Compound  Symmetry  Case  Method  Remark  Result  lab value
hexagonal HfCo₆Si₆  P6/mmm, #191  (101̄1) slab, 7.3 Å film  GGA-PBEsol  -  density of states within about 0.2 eV of the Fermi level 0.748 states/eV per atom  -
monoclinic In₂GaAlP₄  Pm, #6  neutral missing phosphorus atom (v(P)) (site 3 of 8), 32-atom cell, from the pure elements  PET-MAD-S 1.6 (machine-learned potential)  -  formation energy 3.89 eV  -
tetragonal TaIr₂RuSi₂  I4mm, #107  -  MACE-MPA-0 (machine-learned potential)  -  transverse speed of sound in a polycrystal 2.715 km/s; elastic Debye temperature 377.6 K  -
hexagonal Mo₄GaGeC₂  P6̄m2, #187  -  GGA-PBEsol  -  density of states within about 0.2 eV of the Fermi level 0.533 states/eV per atom; shear modulus (Hill average) 100.3 GPa; Young's modulus (Hill average) 260.9 GPa; elastic constant C11 324.1 GPa; elastic constant C12 130.8 GPa; elastic constant C13 182.1 GPa  -
tetragonal Mn₂CoAl  P4mm, #99  -  BEEF-vdW  -  magnetic moment 1.73 μB per atom  Mn2CoAl (inverse Heusler, F-43m): saturation moment per atom 0.5 μB
monoclinic KAgInCl₆  C2, #5  (100) slab, 13.8 Å film  HSE  doubtful: the gap is so narrow that the bands may be crossed or inverted  calculated smallest direct gap 0.084 eV  -
monoclinic RbTlIn₂I₂Cl₂  P2/m, #10  -  HSE  -  calculated band gap 2.78 eV  -
tetragonal TiNbGe  P4/nmm, #129  manganese atom occupying a titanium lattice site (Mn(Ti)), 1 in 8  r²SCAN  -  substitution energy 0.87 eV  -
monoclinic NaAlSe₂  C2/m, #12  -  TM  doubtful: it includes the strain energy of another functional's geometry  formation energy -0.99 eV per atom  -
orthorhombic SrZn₃  Pmmn, #59  -  r2SCAN+SOC  -  formation energy -0.23 eV per atom  -
Sb2SeTe2  C2/m  sheet, 1 layer  r2SCAN+D3(BJ)  -  cleavage energy 0.32 J/m²  -
Al5N2PSb2  Imm2  -  r²SCAN  -  density of states within about 0.4 eV of the Fermi level 0.195 states/eV per atom  -
orthorhombic TaRuCu₂Pt₂  Imm2, #44  -  HSE  doubtful: it includes the strain energy of another functional's geometry  formation energy -0.13 eV per atom  -
orthorhombic YTaO₄  Pmn2₁, #31  (100) slab, 8.9 Å film  HSE  -  calculated band gap 4.65 eV  bulk YTaO4 (phase not stated): optical gap 5.2 eV (luminescence excitation spectrum)
Au₈Ag  -  (110) slab, about 12 Å thick ({100} on the underlying cubic axes), with Pd for the outermost Au  GGA-PBEsol  -  mean distance to the nearest neighbour 2.789 Å; height between the outermost atoms 9.784 Å; distance from a replaced site to the nearest atom of the rest of the film 2.750 Å  -
monoclinic Ti₄Nb₂CN₅  C2/m, #12  oxygen atom occupying a nitrogen lattice site (O(N)) (site 3 of 3), 1 in 15  HSE  -  density of states within about 0.4 eV of the Fermi level 0.302 states/eV per atom  -
tetragonal FePt₄Pd₄  I4/mmm, #139  -  GGA-PBEsol  -  lattice constant a 8.213 Å; lattice constant c 3.870 Å  -
orthorhombic VW₂Si₆  C222, #21  (001) slab, 6.4 Å film  HSE  doubtful: it includes the strain energy of another functional's geometry  surface energy 2.40 J/m²  -
tetragonal AgNi₅Se₈  I4̄m2, #119  neutral selenium antisite on the nickel site (Se(Ni)) (4-fold site), 28-atom cell  r²SCAN  -  density of states within about 0.4 eV of the Fermi level 0.558 states/eV per atom  -
gamma-ZrH  P4₂/mmc, #131  (101) slab, 10.8 Å film  r2SCAN+rVV10  -  work function 4.00 eV  -
Ta2W2O11  R-3m  -  TM  -  calculated smallest direct gap 3.007 eV  -
cubic Ti₄Au₄AlTl₃  P4̄3m, #215  -  GGA-PBEsol  -  hole mass (harmonic mean over directions) 1.156 m_e; shear modulus (Hill average) 40.50 GPa; Young's modulus (Hill average) 108.9 GPa; highest zone-centre vibration of the computed cell 298.2 cm⁻¹; energy of mixing from TiAuAl and TiAuTl in the F-43m structure -8.278 meV/atom; Poisson's ratio (Hill average) 0.345  -
hexagonal Ti₃Ir₂In₃  P6̄2m, #189  niobium atom occupying a titanium lattice site (Nb(Ti)), 1 in 9  r²SCAN  -  substitution energy 0.89 eV  -
KGeO6I  P312  (11-20) surface, 7.6 Å film  r2SCAN+rVV10  -  surface energy 1.15 J/m²  -
WMnFeAl  F-43m  (110) surface, 8.2 Å film  SOGGA  doubtful: it includes the strain energy of another functional's geometry  surface energy 3.25 J/m²  -
tetragonal V₄GaGe  P4/mmm, #123  -  HSE  -  calculated band gap 0.00 eV  -
tetragonal YSi₂  -  (110) slab, 8.3 Å film  PET-OMAD-S (machine-learned potential)  -  surface energy 0.87 J/m²  -
Fe2Co2Al  R-3m  (0001) surface, 4.1 Å film  GGA-PBEsol  -  mean distance to the nearest neighbour 2.293 Å; distance between the film's outermost nuclei 3.016 Å; shortest distance between two atoms 2.265 Å  -
orthorhombic Sr₂Bi₂O₅  Pnma, #62  cadmium atom occupying a bismuth lattice site (Cd(Bi)) (site 2 of 2), 1 in 8  HSE  -  calculated widest gap near the Fermi level 1.828 eV; calculated gap between filled and empty levels 0.716 eV; net spin moment of the cell 1 μB; largest spin moment on one atom 0.478 μB  -
rhombohedral LaCuO₃  R3̄c, #167  -  GGA-PBEsol  -  formation energy -2.13 eV per atom  -
wurtzite-derived Mg₂PN₃  -  cobalt atom occupying a magnesium lattice site (Co(Mg)), 1 in 12  GGA-PBEsol  -  net spin moment of the cell 3 μB; largest spin moment on one atom 2.265 μB  -
trigonal RbMnVBr₆  P312, #149  (112̄0) slab, 6.7 Å film  HSE  -  ionization energy 7.44 eV  -